Simulation summary

[LAK] HfGeSi₂O₈ [I-4m2]: hole mass (harmonic mean over directions) = 1.920 m_e
[RPBE] brookite (titania), biaxial ε∥ = +0.5%, (001) plane: hole mass (harmonic mean over directions) = 1.520 m_e [measured: unstrained TiO2 (anatase, I41/amd): hole mass = 0.8 m_e]